Computed values

monoclinic HfO2 in P2_1/c, N interstitial defect, net spin 1 μB at charge 0 and 0 μB at charge -1 by hybrid DFT (HSE06) (remark: such energies were too low in their lab check) -> vertical emission energy for recombination of a conduction band electron with the defect in charge state 0 1.37 eV, vertical photoionisation energy for electron release from charge state -1 4.69 eV